First-principles data

| crystal | symmetry | theory | Cr spin moment magnitude (with SOC) [μ_B] | Pu spin moment magnitude (with SOC) [μ_B] | N spin moment magnitude (with SOC) [μ_B] | net μ_spin (SOC) [μB per formula unit] |
|---|---|---|---|---|---|---|
| BaCrPu2N4 | No. 63 | DFT (r2SCAN) | 1.98 | 3.89 | 0.19 | 11.65 |